Simulation summary

r2SCAN gives the Ho-Ni-Au compound HoNi4Au in F-43m a density of 12.10 g/cm³, an energy above competing phases of 16 meV/atom and a states at Fermi level of 0.83 per eV per atom.
r2SCAN gives LaBS3 in Pna2_1 a density of 3.83 g/cm³, an energy above competing phases of -48 meV/atom and a cohesive energy of 5.35 eV/atom.
r²SCAN+rVV10 predicts that Mo7Bi8Se12S14 in R3 has a density of 6.15 g/cm³, an energy above competing phases of 16 meV/atom and a cohesive energy of 4.05 eV/atom.
r²SCAN+rVV10 gives AgGaP2S6 in P312 a density of 3.51 g/cm³, an energy above competing phases of 18 meV/atom and a cohesive energy of 3.57 eV/atom.
r2SCAN predicts that the La-Pd-Pb compound LaPd2Pb in Fm-3m has a density of 10.53 g/cm³, an energy above competing phases of 91 meV/atom, a cohesive energy of 4.42 eV/atom and a states at Fermi level of 0.75 per eV per atom.
r2SCAN predicts that Ag4Cd2Al3 in Amm2 has a density of 7.74 g/cm³, an energy above competing phases of 87 meV/atom, a cohesive energy of 2.67 eV/atom and a states at Fermi level of 0.27 per eV per atom.
r2SCAN gives the cesium barium titanium oxide Cs8BaTi2O9 in P-1 a density of 4.72 g/cm³, an energy above competing phases of 46 meV/atom and a cohesive energy of 4.35 eV/atom.
LDA predicts that the Zr-Au compound ZrAu in P4/nmm has a density of 12.68 g/cm³, an energy above competing phases of 10 meV/atom and a states at Fermi level of 0.52 per eV per atom.